a-InGaZnO₄ (cooling rate 270 K/ps), In atom (bonded to 5 O; 3.89 Å from the defect) at interstitial H (charge -1; as H on metal; nearest metals Zn at 1.7 Å, In at 1.8 Å, Zn at 2.9 Å, Ga at 3.2 Å and In at 3.4 Å) / HSE06 on r2SCAN geometries (remark: such values missed their lab check, which had only other elements; a learned potential made the glass; usually not the lowest form at this charge; includes a lasting rearrangement of the glass) / C_Q(¹¹⁵In): 237 MHz